formula; symmetry; theory; remark; result
Nb5TaAs2P4; Imm2; SevenNet-0 (machine-learned potential); -; "Hill-averaged shear modulus G_H 62.29 GPa; Hill-averaged Young's modulus 167.1 GPa; ν_H 0.341; longitudinal wave velocity of the polycrystalline aggregate 5.841 km/s; transverse elastic wave velocity in the polycrystal 2.869 km/s; Debye temperature Θ_D from the average sound velocity 374.5 K"
C15 Pt2Sr; -; PET-MAD-S 1.6 (machine-learned potential); -; "Hill-averaged shear modulus G_H 63.92 GPa; Hill-averaged Young's modulus 162.9 GPa; elastic stiffness c11 191.3 GPa; elastic stiffness c12 84.61 GPa; elastic stiffness c44 72.13 GPa; ν_H 0.274"
AlInO3; R3c; SevenNet-l3i5 (machine-learned potential); -; "Hill-averaged shear modulus G_H 91.92 GPa; Hill-averaged Young's modulus 233.1 GPa; elastic stiffness c11 346.6 GPa; elastic stiffness c12 144.8 GPa; elastic stiffness c13 82.44 GPa; elastic stiffness c33 238.7 GPa"
Y2Sc3N5; I4/mmm; PET-MAD-S 1.6 (machine-learned potential); -; "Hill-averaged shear modulus G_H 138.9 GPa; Hill-averaged Young's modulus 324.8 GPa; elastic stiffness c11 347.3 GPa; elastic stiffness c12 73.24 GPa; elastic stiffness c13 70.92 GPa; elastic stiffness c33 348.3 GPa"
TiTaW2Co12; Amm2; PET-OMat-S (machine-learned potential); -; "Hill-averaged shear modulus G_H 127.0 GPa; Hill-averaged Young's modulus 320.4 GPa; ν_H 0.262; longitudinal wave velocity of the polycrystalline aggregate 5.820 km/s; transverse elastic wave velocity in the polycrystal 3.306 km/s; Debye temperature Θ_D from the average sound velocity 482.7 K"
Mg4GeSiO8; P3m1; rigid-ion Morse (force field); -; "Hill-averaged shear modulus G_H 49.31 GPa; Hill-averaged Young's modulus 128.6 GPa; elastic stiffness c11 145.7 GPa; elastic stiffness c12 80.88 GPa; elastic stiffness c13 64.83 GPa; elastic stiffness c33 311.9 GPa"
GeSiO4; C2221; PBE; -; "Hill-averaged shear modulus G_H 31.04 GPa; Hill-averaged Young's modulus 61.01 GPa"
Ac; Fm-3m; CHGNet 0.3.0 (machine-learned potential); -; "Hill-averaged shear modulus G_H 4.27 GPa; Hill-averaged Young's modulus 12.12 GPa; elastic stiffness c11 26.58 GPa; elastic stiffness c12 23.53 GPa; elastic stiffness c44 8.26 GPa; ν_H 0.418"
Sr6N2BiAs; Fm-3m; PET-OMAD-S (machine-learned potential); -; "Hill-averaged shear modulus G_H 42.59 GPa; Hill-averaged Young's modulus 95.35 GPa; elastic stiffness c11 106.9 GPa; elastic stiffness c12 9.17 GPa; elastic stiffness c44 38.85 GPa; ν_H 0.119"
Ni2PtFe; R-3m; SevenNet-0 (machine-learned potential); -; "Hill-averaged shear modulus G_H 66.11 GPa; Hill-averaged Young's modulus 181.4 GPa; elastic stiffness c11 357.1 GPa; elastic stiffness c12 213.8 GPa; elastic stiffness c13 142.8 GPa; elastic stiffness c33 408.5 GPa"
Sr2TiMnO6; P4/mmm; PET-OMat-S (machine-learned potential); not the ground state; "Hill-averaged shear modulus G_H 102.4 GPa; Hill-averaged Young's modulus 249.0 GPa; elastic stiffness c11 268.9 GPa; elastic stiffness c12 79.21 GPa; elastic stiffness c13 80.86 GPa; elastic stiffness c33 298.4 GPa"
Al2RhCo; P4/mmm; PET-OMat-S (machine-learned potential); -; "Hill-averaged shear modulus G_H 86.72 GPa; Hill-averaged Young's modulus 224.0 GPa; elastic stiffness c11 315.2 GPa; elastic stiffness c12 77.01 GPa; elastic stiffness c13 144.8 GPa; elastic stiffness c33 250.4 GPa"